First-principles data

[ωB97M-V//ωB97X-D3(BJ)] formation of the Fe(PF3)2⁻ product ion from gas-phase Fe(PF3)3⁻ by PF3 loss (remark: not checked against measurements; a ground state's spin is unsure): reaction energy for dissociation at 0 K = 1.89 eV
[ωB97M-V//ωB97X-D3(BJ)] removal of one neutral chlorine atom from gaseous CClBrI⁻ to leave CBrI⁻ (remark: not checked against measurements): reaction energy for dissociation at 0 K = 3.26 eV
[PBEsol on HSE06 geometries] alpha-alumina in R-3c, P on the Al site, charge -1, spin 1/2, about C3 symmetry, nucleus: O with 4 Al at 1.87 to 1.98 Å, 2.9 Å from the atom with the most spin, mean of 3 alike: ¹⁷O hyperfine coupling (A_xx + A_yy + A_zz)/3 = -15.3 MHz, ¹⁷O dipolar hyperfine coupling T (A∥ = a_iso + 2T) = -3.12 MHz, nuclear quadrupole coupling constant of ¹⁷O = 2.15 MHz, Voronoi spin population of the atom = 0.030 electrons
[LAK on r²SCAN geometries] amorphous form of InGaZnO4, Zn atom (neighbours O at 1.89, 1.89 and 1.98 Å; H at 1.70 Å; nearest metal Ga at 3.12 Å; 1.7 Å from the defect) at interstitial H (charge 0; as H on metal; nearest metals Zn at 1.7 Å, Zn at 1.7 Å, Ga at 3.1 Å, Ga at 3.2 Å and Zn at 3.4 Å) (remark: a learned potential made the glass; the structure isn't a minimum in HSE06; this form is never the stable one in HSE06): s-channel spin population in the atom's projector augmented-wave sphere = -0.008 electrons, on-site p spin magnetisation within the PAW radius = 0.011 electrons, net spin of d character in the atom's projector augmented-wave sphere = 0.057 electrons
[r²SCAN] Ir substituting for Al at the coincidence interface of IrAl(110) with Ta-terminated WC-type TaN(0001), substituting on the most open Al site, one antisite atom per 1.14 nm², matched at 9:16 surface cells, rotated by 5.9°, TaN strained by -0.4% and -4.2% (remark: not checked against measurements; an idealized interface, with no sites tried inside the TaN): ΔE_seg from a substitutional site in bulk IrAl (negative = attractive) = -2.21 eV
[ωB97M-V/SMD//B3LYP-D4 with no outer waters] [MoF(OH)3(H2O)2] in water, distorted octahedral, triplet: IAO-derived charge on the molybdenum atom = 1.74 e, IAO charge on the F ligand = -0.65 e, ⟨q_IAO⟩ of the OH ligands = -0.47 e, IAO charge per coordinated H2O (avg.) = 0.16 e, IAO partial charge of the most positively charged hydrogen atom = 0.442 e, atomic spin population of molybdenum = 1.87
[r²SCAN+rVV10] clean W(110), reaction Hf(OtBu)4 → Hf(OtBu)3* + OtBu* (Hf(OtBu)4 = tetrakis(tert-butoxo)hafnium) at a full inhibitor layer of butanethiol (bound by BuSH → C4H9* + S* + ½ H2; 2.7 per nm²), 1.48 nm² surface unit cell (remark: the inhibitors move aside, over an unknown barrier): net Bader charge of the reacting W atom at the TS = 0.38 e, net Bader charge of the reacting Hf atom at the TS = 2.59 e, net Bader charge of the reacting O atom at the TS = -1.18 e
[r²SCAN] non-crystalline In–Ga–Zn oxide with [In]:[Ga]:[Zn] = 1:4:1, Ga atom (neighbours O at 1.86, 1.88 and 1.89 Å; nearest metal Zn at 2.90 Å; 4.66 Å from the defect) with the most spin in its sphere at an O vacancy holding one H (charge 0; as H on metal; the missing O was bonded to 1 In and 3 Ga; nearest metals Ga at 1.8 Å, Ga at 2.0 Å, Ga at 2.4 Å, In at 2.5 Å and Ga at 3.3 Å) (remark: a learned potential made the glass; this form is never the stable one in HSE06): s-channel spin population in the atom's projector augmented-wave sphere = 0.123 electrons, on-site p spin magnetisation within the PAW radius = 0.115 electrons, net spin of d character in the atom's projector augmented-wave sphere = 0.006 electrons
[r²SCAN+rVV10] a free-standing (110) film of 12 cation layers cut from cubic (Fm-3m) HfO2, bare, held to its symmetry (remark: not checked against measurements; keeps its phase only while its symmetry is held): average bond distance in metal layer 1 counting inward from the surface (mean of top and bottom) = 2.103 Å, average bond distance in metal layer 2 counting inward from the surface (mean of top and bottom) = 2.177 Å, average bond distance in metal layer 3 counting inward from the surface (mean of top and bottom) = 2.178 Å, average bond distance in metal layer 4 counting inward from the surface (mean of top and bottom) = 2.182 Å, average bond distance in metal layer 5 counting inward from the surface (mean of top and bottom) = 2.181 Å, average bond distance in metal layer 6 counting inward from the surface (mean of top and bottom) = 2.182 Å
[r²SCAN+rVV10] Bi adsorbed on a freestanding phosphorene monolayer (remark: not checked against measurements): binding energy of the free neutral atom to the sheet (positive if bound) = 0.63 eV
[ωB97M-V//ωB97X-D3(BJ)] gas-phase dissociative ionization e⁻ + IrCp(C2Me2) → IrCp + MeC≡CMe⁺ + 2 e⁻, C2Me2: 2-butyne (remark: not checked against measurements): thermodynamic energy threshold E_thr at 0 K = 13.45 eV
[rev-vdW-DF2] In substituting for one Al atom at a depth of 4.9 Å in Al/Sc-terminated Al3Sc(111) (remark: this method missed its lab check on pure metals): E_form(In_Al) with respect to InH3(g) − 3/2 H2(g) and solid Al = -1.70 eV